Computed values

gaseous HfF2(NH2), name: amidodifluorohafnium | CCSD(T)//ωB97X-D3(BJ) (remark: not checked against measurements) | ionisation energy (vertical): 7.38 eV | IE_ad: 7.19 eV | E(neutral) − E(anion) with both at the neutral equilibrium geometry: 0.87 eV | electron affinity (adiabatic): 0.93 eV | vertical detachment energy of the anion: 1.17 eV
gaseous MoOCl(OH), name: chloro(hydroxo)oxomolybdenum | binary-encounter-Bethe (BEB) theory on Hartree-Fock orbitals with an ωB97M-V threshold (remark: not checked against measurements; Hartree-Fock's electronic state may differ from DFT's) | total electron impact ionisation cross-section at 10 eV: 0.0553 Å² | total electron impact ionisation cross-section at 12 eV: 0.204 Å² | total electron impact ionisation cross-section at 15 eV: 0.989 Å² | total electron impact ionisation cross-section at 20 eV: 3.14 Å² | total electron impact ionisation cross-section at 30 eV: 6.30 Å² | total electron impact ionisation cross-section at 50 eV: 9.08 Å²
clean (0001) surface of cobalt, surface Co atom (bonded to H and 9 Co; level with the adsorbate-free surface's top heavy atom; one of 4 alike) beside reacted H2S (split into S (on Co) and 2 × H (on Co)), coverage 1.19 per nm² | r2SCAN on r2SCAN+rVV10 geometries (remark: other products may be lower) | Q_Bader of Co (ground state): 0.07 e | Bader charge on Co in the core-hole state, including the charge of the hole: -0.05 e | ground-state spin moment localized on Co: 1.83 μB | Co atomic spin moment (core-hole state): 0.48 μB
surface reaction CH2CCHC_ads → CHCCHC_ads + H_ads on single-crystal Ru(0001) | optB88-vdW//rev-vdW-DF2 (remark: the same calculation in rev-vdW-DF2 missed its lab check) | activation barrier relative to the adsorbed reactant: 0.54 eV
the reaction Al(CH3)(Cp)* → Al(CH3)* + (Cp)* on Al-terminated RuAl(100) | harmonic transition-state theory on RPBE//rev-vdW-DF2 | log10(k_f/s⁻¹) at 200 °C: 9.5 | log10(k_f/s⁻¹) at 300 °C: 10.3 | log10(k_f/s⁻¹) at 400 °C: 10.9 | log10 k_b (s⁻¹ per site, unit coverages) at 300 °C: 10.0
non-crystalline Ga2O3, O atom (bonded to 3 Ga; 3.25 Å from the defect) at an O vacancy (charge +2; the missing O was bonded to 3 Ga; nearest metals Ga at 2.4 Å, Ga at 2.4 Å, Ga at 3.0 Å, Ga at 3.2 Å and Ga at 3.5 Å) | r2SCAN (remark: not checked against measurements; a learned potential made the glass; includes a lasting rearrangement of the glass; without the cell's charged background, about 0.2 eV higher per unit of positive charge; with the core hole its sign may differ) | initial-state O 1s binding energy relative to the average for oxygen in the defect-free film: -0.13 eV | defect-induced initial-state shift in the O 1s binding energy of the same atom: -0.15 eV
surface reaction CH3C(O)NCH_ads → CH3C(O)NC_ads + H_ads on single-crystal Rh(111) | rev-vdW-DF2 (remark: not checked against measurements) | reaction energy with each species adsorbed separately: -0.34 eV
a 5-atom In cluster on Ta(110), unreacted with the surface | r2SCAN+rVV10 (remark: this method missed its lab check) | energy of the heaped or upright form less the flat-lying form: 0.73 eV
pristine W(110) compared with an amorphous Si3N4 surface carrying 4.3 NH2 and 4.3 NH groups per nm², initial uptake of dichlorobis(cyclopentadienyl)hafnium with no inhibitor, precursor at 10 Pa | transition-state theory on r2SCAN+rVV10 (no better than guessing on published processes) (remark: this method missed its lab check on sticking probabilities; first steps on ideal surfaces, not a film's selectivity; one patch of a glass that a learned potential made; the reference surface relaxed to a lower form; the slab has a lower form; this approach missed its lab check on selectivity; uptake on W(110) may be too high) | log10 of the uptake selectivity for W(110) over Si3N4 (ratio of rates) at 150 °C: 8.2 | log10 of the uptake selectivity for W(110) over Si3N4 (ratio of rates) at 250 °C: 7.2 | log10 of the uptake selectivity for W(110) over Si3N4 (ratio of rates) at 350 °C: 6.7
gas-phase formation of Co(HCOO)(CO)3 and CH3CHCH2 from Co(CH2CHCH2)(CO)3 and HCOOH by protonolysis | ωB97M-V//ωB97X-D3(BJ) (remark: this method missed its lab check on activation energies) | singlet TS enthalpy relative to isolated reactants (T = 298 K): 116.0 kJ/mol
amorphous Si3N4, surface groups: 4.3 NH2/nm² + 4.3 NH/nm², tricarbonyl(trimethylenemethane)ruthenium adsorbed on a full inhibitor layer of hexafluoroacetylacetone (enol) (bound by Hhfac + NH2* → C5HO2F6* + NH3; 1.7 per nm²), less one molecule per cell,, 1.16 nm² cell, gas at 10 Pa | transition-state theory on optB88-vdW//r2SCAN+rVV10 (remark: not checked against measurements; one patch of a glass that a learned potential made; the slab has a lower form; with estimated vibrations) | log10 of the equilibrium site occupancy (fraction of sites) by the intact molecule at 250 °C, neglecting reactions: -5.4
amorphous In-Ga-Zn-O (In:Ga:Zn = 10:1:1), In atom (bonded to 5 O; 3.16 Å from the defect) at an O vacancy (charge +2; the missing O was bonded to 4 In; nearest metals In at 2.1 Å, In at 2.3 Å, In at 2.7 Å, In at 2.9 Å and In at 3.2 Å) | r2SCAN (remark: not checked against measurements; a learned potential made the glass; without the cell's charged background, about 0.2 eV higher per unit of positive charge; with the core hole its sign may differ) | initial-state In 1s binding energy relative to the average for indium in the defect-free film: -0.34 eV | defect-induced initial-state shift in the In 1s binding energy of the same atom: -0.26 eV
zinc-blende SiGe, point defect H_i, an ordered alloy, charge 0, spin 1/2, about C3v symmetry, nucleus: Ge with 4 Si at 2.41 to 2.75 Å, with the most spin | PBEsol on HSE06 geometries (remark: this charge is never the stable one; probably depends on the cell's size; sensitive to the k-mesh; the isotropic part lacks core polarization) | isotropic hyperfine coupling A_iso of the ⁷³Ge nucleus: -24.6 MHz | anisotropic ⁷³Ge hyperfine coupling constant b (A∥ = a + 2b): -4.34 MHz
gaseous MePO3H2, name: methylphosphonic acid | ωB97M-V without VV10//ωB97X-D3(BJ) | dipole moment: 1.55 D | mean electronic polarisability at zero frequency: 6.93 Å3
amorphous In-Ga-Zn oxide (In:Ga:Zn = 1:1:2), O atom (bonded to 1 Ga and 2 Zn; 3.32 Å from the defect) at an O vacancy (charge +2; the missing O was bonded to 1 Ga and 2 Zn; nearest metals Zn at 2.4 Å, Zn at 2.5 Å, Ga at 3.0 Å, Zn at 3.6 Å and Zn at 3.6 Å) | LAK on r2SCAN geometries (remark: such values missed their lab check; a learned potential made the glass) | ¹⁷O quadrupole coupling constant (C_Q): 5.31 MHz
bcc Mo(110) / one sheet of graphene / fcc Cu(111) junction, listed from the bottom up, matched at 7:9:9 surface cells, strained by up to 2.4%, each crystal's close-packed rows turned from the last one's by 6° then 0°, taking the sheet's zigzag rows | r2SCAN+rVV10 (remark: an idealized interface) | electrons lost per unit area by the lower Mo (Bader analysis, negative if gained): 4.1 e/nm² | net Bader charge per area of the graphene: -4.6 e/nm² | areal Bader charge density of the top Cu: 0.5 e/nm²
isolated neutral H–Ne diatomic system, lowest electronic state found, head-on collision, by centre-of-mass energy | scalar-relativistic r2SCAN (remark: not checked against measurements) | distance of closest approach r_0 at E = 1 eV: 1.392 Å | distance of closest approach r_0 at E = 3 eV: 1.035 Å | distance of closest approach r_0 at E = 10 eV: 0.668 Å | distance of closest approach r_0 at E = 30 eV: 0.473 Å | distance of closest approach r_0 at E = 100 eV: 0.311 Å | distance of closest approach r_0 at E = 300 eV: 0.1885 Å
elemental silicon (#227), in shear on (001) along [100], other stresses relaxed | r2SCAN | change in volume when sheared to 21% strain: -1.5 %
IrO3 adsorbed on Ir(111) | detailed balance with unit sticking on rev-vdW-DF2 (remark: this method missed its lab check on binding energies) | log10 of the thermal desorption rate constant k_des in s⁻¹ at 200 °C: -15.0 | log10 of the thermal desorption rate constant k_des in s⁻¹ at 300 °C: -9.3 | log10 of the thermal desorption rate constant k_des in s⁻¹ at 400 °C: -5.3
clean monoclinic WO3(001), ordered monolayer of the thiol C2H6S (R-SH → RS* + H*, R = ethyl, H* on a surface anion), 1.84 molecules per nm², 1 per cell | rev-vdW-DF2 (remark: this kind of calculation missed its lab check; such changes were mostly too negative; protons moved, so the layer isn't quite the equation's product) | WF shift vs. uncoated substrate (flat-band vacuum-level step): -1.32 eV
gas-phase reaction cyclo[C(CH3)CH2CH2CH2CH2CH] → cyclo[C(CH3)CHCH2CH2CH2CH] + H | r2SCAN-D4//PBE0-D3(BJ) (remark: not checked against measurements) | reaction enthalpy at 298 K: 328.7 kJ/mol
zinc-blende gallium monoarsenide (#216), point defect Mg_i, in the lowest form on its migration path | r2SCAN (remark: a rival form or path lies close; this method missed its lab check) | relaxation volume for q = +2, E_F at the VBM: 21.6 Å3 | relaxation volume for q = +2, E_F at the CBM: 57.1 Å3
non-crystalline InGaZnO4, Zn atom (bonded to 4 O; 3.50 Å from the defect) at interstitial H (charge -1; as H on metal; nearest metals Zn at 1.7 Å, Zn at 1.7 Å, Ga at 2.2 Å, In at 2.8 Å and In at 3.0 Å) | LAK on r2SCAN geometries (remark: such values missed their lab check; a learned potential made the glass; usually not the lowest form at this charge) | ⁶⁷Zn quadrupolar coupling constant C_Q: 23.0 MHz
wurtzite gallium mononitride, point defect Ru_Ga, net spin 1 μB at charge 0 and 2 μB at charge -1, in a metastable form at charge -1 | HISS (remark: a lower electronic state was found; this method missed its lab check) | trap level E_t − E_v (-/0): 3.24 eV | trap depth E_c − E_t (-/0): 0.82 eV